Pb2ZrTiO6 (R3m), vanadium (V, which isn't a vacancy) on Pb's site, on the 3a site with 9 O neighbours at a mean 2.77 Å; DD-RSH-CAM; dNN(V–O) at q = +3 1.54 Å; vanadium displacement from the lattice site in the +3 charge state 1.13 Å; dNN(V–O) at q = +1 1.93 Å; vanadium displacement from the lattice site in the +1 charge state 0.86 Å; dNN(V–O) at q = 0 2.00 Å; vanadium displacement from the lattice site in the 0 charge state 0.71 Å